In2SiS5 (P-1) by r²SCAN+rVV10 -> calculated E_g (direct) 1.38 eV
triclinic Cs₂FeNiO₄ (P1̄) by DFT-HSE06 -> calculated E_g (direct) 3.27 eV, crystal density 5.02 g/cm³, decomposition energy (negative if stable) 44 meV atom⁻¹